Calculated properties

Crystal & System & Functional & Remark & Permeation barrier (highest point on the lowest-barrier path through the glass, relative to the free gas) [eV] & Migration energy Em (deepest site to the peak of the lowest-barrier path across the glass) [eV] \\
\hline
amorphous SiO2 of ordinary density, built by bond switching & one NH3 molecule, at one cell's bottleneck, in a ring of 7 Si and 7 O atoms, centred 1.94 Å from the nearest atom of the undisturbed glass, closest contact H to O 1.79 Å & rev-vdW-DF2 on r²SCAN+rVV10 geometries & not checked against measurements; the glass is a bond-switching model & 0.36 & 1.09 \\